Simulation summary

Within r2SCAN, hexagonal As2Mn3Ru3Si in #189 is found to have a formation energy of -0.52 eV/atom.
Within PBE, ZrVAs in Pnma is found to have a formation energy of -0.86 eV/atom.
orthorhombic Au3Br2 in #63 was studied in r²SCAN+D4, where its formation energy equals -0.05 eV/atom.
Ba2ZnO3 in Cmcm was studied in r2SCAN, where its formation energy equals -2.40 eV/atom.
Within r2SCAN, tetragonal GaLaNi2Si in #107 is found to have a formation energy of -0.67 eV/atom.
monoclinic B2Ni3Zn in #12 was studied in PBE, where its formation energy equals -0.28 eV/atom.
Within r2SCAN, hexagonal BeNi3Sc2 in #194 is found to have a formation energy of -0.48 eV/atom.
Within r²SCAN+D4, TiNb2Br6 in P1 is found to have a formation energy of -1.13 eV/atom.
PdHg in Pm-3m was studied in r2SCAN, where its formation energy equals -0.21 eV/atom. In the lab, PdHg (P4/mmm) shows a formation enthalpy of -11.3 kcal/mol.
Within PBE, cubic O2Re in #205 is found to have a formation energy of -1.11 eV/atom. Experimentally, O2Re (phase not stated) has a formation enthalpy of -418 kJ/mol.
Within PBE, BiVO4 in P321 is found to have a formation energy of -1.88 eV/atom.
Within r2SCAN, hexagonal Cl3NiTl in #194 is found to have a formation energy of -1.13 eV/atom.
Within r2SCAN, hexagonal Al2Ba3CdSi3 in #189 is found to have a formation energy of -0.47 eV/atom.
Within r2SCAN, Lu3Ni2 in C2/m is found to have a formation energy of -0.37 eV/atom.
tetragonal Ni6SiV in #123 was studied in r2SCAN, where its formation energy equals -0.31 eV/atom.
tetragonal MnO6P2 in #98 was studied in PBE, where its formation energy equals -1.96 eV/atom.
Within r²SCAN+rVV10, bulk Janus 3R-MoSSe is found to have a formation energy of -0.87 eV/atom.
orthorhombic B4CoSc in #65 was studied in r2SCAN, where its formation energy equals -0.65 eV/atom.
Within r²SCAN+rVV10, tetragonal AlCd2KS4 in #121 is found to have a formation energy of -1.10 eV/atom.
Within r2SCAN, monoclinic O3PbSe in #11 is found to have a formation energy of -1.12 eV/atom. Experiment gives it a formation enthalpy of -537.6 kJ/mol (monoclinic, 298 K).
Within HSE06, WSb2O6 in Pc is found to have a formation energy of -1.66 eV/atom.
rhombohedral CLa2 in #166 was studied in r²SCAN+rVV10, where its formation energy equals -0.22 eV/atom.
orthorhombic Cs2O3Zr in #63 was studied in HSEsol, where its formation energy equals -2.57 eV/atom.
trigonal F2HgZr4 in #164 was studied in r2SCAN, where its formation energy equals -1.46 eV/atom.